| Compound | Case | Theory | Remark | Forward-switching intrinsic Ec, from the steepest gradient of the energy–polarization path [MV/cm] | Intrinsic coercive field from the maximum slope of the switching path, backward [MV/cm] |
|---|---|---|---|---|---|
| wurtzite AlN with B on 16.7% of the cation sites | (0001) film at +1% biaxial strain, one quasi-random Al40B8N48 cell, uniform polarization reversal through the layered hexagonal structure | GGA-PBEsol | the same calculation in r2SCAN+rVV10 missed its lab check; real films switch at far lower fields | 33.2 | 32.8 |
| Y,Ge-codoped polar orthorhombic (Pca2_1) ZrO₂ with Y on 6.25% and Ge on 3.12% of the cation sites and compensating vacancies on 1.56% of the O sites | stress-free, one quasi-random Zr29Y2GeO63 cell, uniform polarization reversal through the tetragonal structure | r²SCAN | the same calculation in r2SCAN+rVV10 missed its lab check; real films switch at far lower fields | 7.8 | 4.8 |
| polar orthorhombic (Pca21) HfO₂ with La on 12.5% of the cation sites and Nb on 12.5% of the cation sites | stress-free, one quasi-random Hf24La4Nb4O64 cell, uniform polarization reversal with oxygen crossing the cation planes, through Pbcm | LDA | the same calculation in r2SCAN+rVV10 missed its lab check; real films switch at far lower fields | 15.6 | 15.5 |
| polar orthorhombic ZrO₂ (space group 29) with a cation-site Ce fraction of 3.12% | stress-free, one quasi-random Zr31CeO64 cell, uniform polarization reversal through the tetragonal structure | LDA | the same calculation in r2SCAN+rVV10 missed its lab check; real films switch at far lower fields | 9.7 | 9.7 |
| polar orthorhombic (Pca21) HfO₂ with Sc on 12.5% of the cation sites and compensating vacancies on 3.12% of the O sites | stress-free, one quasi-random Hf28Sc4O62 cell, uniform polarization reversal with the polar and spacer layers swapping roles | r²SCAN+rVV10 | this method missed its lab check; real films switch at far lower fields | 11.8 | 12.4 |
| polar orthorhombic (Pca21) ZrO₂ with Gd on 6.25% of the cation sites and compensating vacancies on 1.56% of the O sites | stress-free, one quasi-random Zr30Gd2O63 cell, uniform polarization reversal with oxygen crossing the cation planes, through Pbcm | r²SCAN | the same calculation in r2SCAN+rVV10 missed its lab check; real films switch at far lower fields | 16.1 | 14.6 |
| In-doped wurtzite AlN with In on 33.3% of cation sites | (0001) film at +2% biaxial strain, one quasi-random Al32In16N48 cell, uniform polarization reversal through the layered hexagonal structure | GGA-PBEsol | the same calculation in r2SCAN+rVV10 missed its lab check; real films switch at far lower fields | 29.8 | 30.3 |
| polar orthorhombic (Pca21) ZrO2 with Mg on 3.12% of the cation sites and compensating vacancies on 1.56% of the O sites | (111) film at +3% biaxial strain, one quasi-random Zr31MgO63 cell, uniform polarization reversal with oxygen crossing the cation planes, through Pbcm | r²SCAN | the same calculation in r2SCAN+rVV10 missed its lab check; the polar phase is strongly distorted; real films switch at far lower fields | 15.2 | 15.3 |